According to MACE-MPA-0 (machine-learned potential), In₄AlAs₃Sb₂ [Imm2, no. 44] (remark: without LO-TO splitting) has a highest optical phonon frequency at Γ of 293 cm-1.
At the N12 level, MnGe4Te5 [I4] (remark: not the ground state) shows a mean atomic volume of 25.3 Å^3/atom.
At the DFT (r2SCAN) level, Ga₆PAs₅ [Cm, no. 8] shows a unit-cell parameter a of 6.894 angstrom, a lattice constant b of 11.94 angstrom, a c of 6.893 angstrom, a crystallographic density Dx of 5.114 g/cm3, a nearest-neighbor distance averaged over all atoms of 2.414 angstrom and a lattice parameter β (conventional cell) of 109.5 °.
According to hybrid DFT (HSE06), Pd3IrTe6 [Cm] (remark: doubtful: it includes the strain energy of another functional's geometry) has an E_form of -0.34 eV/atom.
According to PET-OMat-S (machine-learned potential), AuCoS₂ [P2/c, no. 13] (remark: without LO-TO splitting) has a highest optical phonon frequency at Γ of 383 cm-1.
According to hybrid DFT (HSE06), FeCo₃Pd [Imm2, no. 44] (remark: doubtful: it includes the strain energy of another functional's geometry) has an E_form of -0.14 eV/atom.
According to AM05, MgCdScN [R3m] has a mean density of states in a window of roughly ±0.4 eV centred on EF of 0.592 states/eV per atom.
According to DFT (PBEsol), RhCo₂Ni₈ [C2/m, no. 12] has a unit-cell parameter a of 12.65 angstrom, a lattice constant b of 3.488 angstrom, a c of 5.533 angstrom, a crystallographic density Dx of 9.722 g/cm3, a nearest-neighbor distance averaged over all atoms of 2.432 angstrom and a lattice parameter β (conventional cell) of 105.1 °.